Within MS-PBEl, cubic GeAs2 [Pa-3, No. 205] is found to have a DOS near E_F (about ±0.4 eV) of 0.359 states/eV per atom. Within PBEsol, rhombohedral MgIn4GaO8 [R3m, No. 160] is found to have an enthalpy of formation of -1.75 eV atom⁻¹. MgHgSe2 [Pmn21] was studied in PBEsol, where its enthalpy of formation equals -0.66 eV atom⁻¹. Within MACE-MPA-0 (machine-learned potential), orthorhombic ordered Ba0.5Sr0.5Cd2ZnAg [Amm2, No. 38] is found to have a Hill-averaged shear modulus G_H of 13.44 GPa, an E_VRH of 35.69 GPa, a highest Γ-point phonon frequency of the simulation cell of 144.6 cm⁻¹, a BaCd2AgZn–SrCd2AgZn mixing energy (I4mm endmembers as reference) of 1.732 meV per atom, a Hill-averaged Poisson ratio of 0.328 and an isotropic aggregate V_P of 2.822 km/s. cubic YbNi4Cd [F-43m, No. 216] ((111) plane strained biaxially by -3%, remaining dimensions unchanged) was studied in r²SCAN, where its computed band gap equals 0.00 eV. Within PBEsol+D3, tetragonal Ca4AsSbO [I4mm, No. 107] (under biaxial strain of -0.8% in the (100) plane) is found to have a volume per atom of 22.9 A^3/atom. K2ZnO2 [I4/mmm] was studied in PBEsol, where its enthalpy of formation equals -1.34 eV atom⁻¹. Within HISS, monoclinic BaAg2TiF8 [P2/m, No. 10] (at 2 gigapascals) is found to have a computed band gap of 4.29 eV. ZnCdSn3O8 [Cm] (+0.5% uniaxial strain along [010]) was studied in HSE06, where its computed direct gap E_g,dir equals 2.982 eV. K2Al2Se3S [P1] was studied in PBE0 (remark: doubtful: it includes the strain energy of another functional's geometry), where its KAlS2–KAlSe2 mixing energy (C2 endmembers as reference) equals 4.097 meV per atom. trigonal Ni2AuSn2 [P3m1, No. 156] (at 6 gigapascals) was studied in r²SCAN, where its lowest q = 0 optical phonon frequency ν_opt (minus sign if imaginary) equals 74.12 cm⁻¹. monoclinic SO3 [P2_1/c, No. 14] (under biaxial strain of +2% in the (010) plane) was studied in rVV10, where its ΔE vs. the undeformed cell equals 0.953 meV per atom and its average in-plane stress (tensile positive) equals 0.536 GPa. monoclinic Sc4PbGe3 [Cm, No. 8] was studied in PET-OMAD-S (machine-learned potential), where its shear sound speed (polycrystalline) equals 2.759 km/s and its elastic Debye temperature θ_D equals 336.1 K. monoclinic Rh3PtGa2 [P2/m, No. 10] (under biaxial strain of +2% in the (001) plane) was studied in AM05, where its DOS near E_F (about ±0.2 eV) equals 0.748 states/eV per atom. Within r²SCAN, Nb2GaAl3 [R-3m] (at 6 GPa) is found to have a unit-cell parameter a of 5.062 Å, a unit cell dimension c of 12.19 Å, a crystal density of 6.196 g/cm^3, an average nearest-neighbour interatomic distance of 2.650 Å, a min. Al–1NN distance of 2.503 Å and a maximum first-shell bond length around aluminum of 2.531 Å. hexagonal AuCu6Si [P-6m2, No. 187] was studied in TM (remark: doubtful: it includes the strain energy of another functional's geometry), where its enthalpy of formation equals -0.07 eV atom⁻¹.